We ran GGA-PBEsol on W5V4Nb (P4/mmm) and found that its lowest optical phonon at the zone centre (negative if imaginary) is 44.59 cm⁻¹.
We ran PBE0-1/3 on Hg3CdSe2S2 (Cmm2) and found that its theoretical band gap is 1.64 eV.
We ran TM on PdIrAg6Ru (Imm2) and found that its net moment is 0.27 μB/atom.
We ran DSH on wolframite-type scandium orthotantalate and found that its theoretical widest gap near the Fermi level is 7.004 eV and its theoretical gap between filled and empty levels is 7.004 eV.
We ran optB88-vdW on HfBi2SrO6 (R3) and found that its theoretical widest gap near the Fermi level is 3.194 eV and its theoretical gap between filled and empty levels is 3.194 eV.
We ran r2SCAN+rVV10 on the (110) surface of Hf3MnIr2 (P4/mmm) (6.9 Å film) (remark: doubtful: it includes the strain energy of another functional's geometry) and found that its surface energy is 2.08 J/m2.
When the (100) surface of BaGa2Ge2 (I4/mmm) (17.8 Å film) is calculated with HSE, the theoretical band gap is 0.00 eV.
When a (010)-oriented Au2GeBi2 surface (P-1) (6.0 Å thick film) is calculated with DFT-LDA (remark: doubtful: it includes the strain energy of another functional's geometry), the surface energy is 0.69 J/m2.
When a neutral Zn vacancy defect (site 2 of 3) in Zn3HgMgTe5 (Cm) (relative to the pure elements, supercell of 30 atoms) is calculated with r2SCAN+D4 (remark: doubtful), the defect formation energy is 2.68 eV.
We ran HSE on Hg2GePbP4 (I-4) and found that its volume is 24.4 Å³/atom.
When F substituting for S (next to 2 Hf and 1 Sb) in a sheet of HfSbS4 (1 in 24) is calculated with r²SCAN, the density of states within about 0.4 eV of the Fermi level is 0.225 states/eV per atom.
When a (100) film of Zr4N5 (about 11 Å thick, with C for the outermost N) is calculated with DFT-LDA, the work function is 3.04 eV.